Computed values

## CrBi4Te7 (space group C2/m), +1.6% biaxial strain in the (010) plane, other dimensions held
PBEsol+DMFT results
max. long-lived d moment (PM state): 4.046 μ_B
largest instantaneous d-electron local moment: 4.162 μ_B

## tetragonal Al4Au3La2Ge (space group P-4m2), under uniaxial strain of -3% in the [100] direction, other dimensions fixed
HSE06 results
density of states N(E) averaged over approximately EF ± 0.2 eV: 0.297 states/eV per atom
strain-induced change in total energy: 9.055 meV atom⁻¹
uniaxial stress (tension positive): -4.960 GPa

## Ir5Ga3 (space group Cmmm)
PBEsol results
density of states N(E) averaged over approximately EF ± 0.2 eV: 0.756 states/eV per atom

## RbBrF2 (space group R-3m), on the lattice of CsBrF2
PBEsol results
CBM effective mass: 1.20 m_e

## HfMn3Ga8 (space group P3m1), at 3 GPa
PBEsol results
calculated bandgap: 0.00 eV

## FeMnAl2 (space group P4/mmm)
PBEsol+DMFT results
max. long-lived d moment (PM state): 2.265 μ_B
largest instantaneous d-electron local moment: 2.750 μ_B

## rhombohedral SrAsH (space group R3m), -0.75% isotropic strain within the (0001) plane
PET-OMat-S+D3(BJ) (machine-learned potential) results
strain-induced change in total energy: 0.468 meV atom⁻¹
mean in-plane stress (negative in compression): -0.497 GPa

## Ba4PtAu (space group C2/m)
PBEsol results
Debye characteristic temperature from elastic data: 100.0 K

## orthorhombic Ag2BaSiSe2Te2 (space group Fmm2)
HSE06 results
cell length a: 10.16 Å
b: 10.70 Å
unit-cell parameter c: 8.652 Å
mass per unit volume: 5.608 g/cc
average nearest-neighbor distance: 2.606 Å

## tetragonal Al2CaTe4 (space group I422), +2% isotropic strain within the (110) plane
HSE06 results
cell length a: 8.183 Å
unit-cell parameter c: 6.811 Å
mass per unit volume: 4.404 g/cc
average nearest-neighbor distance: 2.750 Å
shortest Te–neighbor distance in the first coordination shell: 2.632 Å
distance from tellurium to the furthest atom in its first coordination sphere: 2.643 Å

## Sr2RuS4 (space group I4/mmm), at 1 GPa
r²SCAN results
cell length a: 4.526 Å
unit-cell parameter c: 15.38 Å
mass per unit volume: 4.266 g/cc
average nearest-neighbor distance: 2.525 Å
shortest Ru–neighbor distance in the first coordination shell: 2.263 Å
distance from ruthenium to the furthest atom in its first coordination sphere: 2.527 Å

## tetragonal CdRb2GeTe4 (space group I-42m)
PBEsol results
incompressibility: 18 GPa